Computed values

With DFT (r2SCAN), we obtain for Y<sub>2</sub>MnIr<sub>3</sub> (R-3m) a plasma frequency of 3.53 eV, a rms Fermi velocity of 4.03 ×10⁵ m/s, a resistivity times mean free path of 16.9 ×10⁻¹⁶ Ω m², a lowest plasma frequency of 3.45 eV, a highest plasma frequency of 3.66 eV and a resistivity times mean free path along best axis of 15.6 ×10⁻¹⁶ Ω m².
With DFT (r2SCAN), we obtain for HfPt<sub>5</sub>Sb (P4/mmm) a plasma frequency of 3.17 eV, a rms Fermi velocity of 4.01 ×10⁵ m/s, a resistivity times mean free path of 21.3 ×10⁻¹⁶ Ω m², a lowest plasma frequency of 3.07 eV, a highest plasma frequency of 3.22 eV and a resistivity times mean free path along best axis of 21.0 ×10⁻¹⁶ Ω m².